First-principles data

Crystal	System	Method	Remark	Areal density of contacts from the film's O to the electrode's Ag [per nm²]	Shortest length of contacts from the film's O to the electrode's Ag [Å]	Mean length of contacts from the film's O to the electrode's Ag [Å]	Areal density of contacts from the film's Ti to the electrode's Ag [per nm²]	Shortest length of contacts from the film's Ti to the electrode's Ag [Å]	Mean length of contacts from the film's Ti to the electrode's Ag [Å]
short-circuited Ag/PbTiO<sub>3</sub>/Ag heterostructure (tetragonal P4mm film, all layers (001)-oriented)	17 cation planes thick, ending in TiO2, fcc Ag strained to fit the film, abrupt single-domain model, at the interface that the polarization points away from	r2SCAN+rVV10	not checked against measurements; the electrode is strained by up to 5.0%	13.3	2.28	2.28	26.6	3.22	3.22